Calculated properties

Crystal, Symmetry, Case, Method, Remark, Vacuum work function [eV]
B2La3N4, -, "(100)-oriented film, thickness of about 7 Å, with substitution of the outermost La by Ce", PBEsol+D3(BJ), -, 2.83
Y2ZnIn, Fm-3m, "(110) surface, 7.7 Å film", PBEsol, -, 3.74
Ni2SnU2, "P4/mbm, tetragonal", "(100) face, 13.3 Å thick layer", PBEsol, -, 3.52
Au4InSi, "P-1, triclinic", "(100) face, 8.9 Å thick layer", r2SCAN, "doubtful: the cells may differ in a second way, such as a distortion that only some of them made, so their differences needn't come from the stated change", 4.77
AuCuSi, "F-43m, cubic", "(110) face, 8.1 Å thick layer", PBEsol, doubtful, 4.70
VMnRuZn, F-43m, "(110) surface, 4.2 Å film", PBEsol, doubtful, 4.71
AuCu2Sn4, -, "(0001) film, about 9 Å thick (on the ordered crystal's own axes), with In for the outermost Sn", HSE06, doubtful, 3.77
SeTaTe, "P3m1, trigonal", "2D sheet, 2 monolayers", r²SCAN+SOC, doubtful, 4.80